Within PBEsol+D3(BJ), MgPbZnSe3 in P3m1 is found to have an energy of formation of -0.60 eV/atom.
Within r2SCAN meta-GGA, In3Ga3AlP7 in R3m is found to have a hole mass (harmonic mean over directions) of 0.289 m_e.
Within MACE-MPA-0 (machine-learned potential), MnPd5 in P4/mmm (remark: not the ground state) is found to have an energy of formation of -0.12 eV/atom.
Within GGA-PBEsol, rhombohedral Al4C3 in R-3m (under +1.12% shear between [1-100] and [0001]) is found to have a static permittivity of 17.3.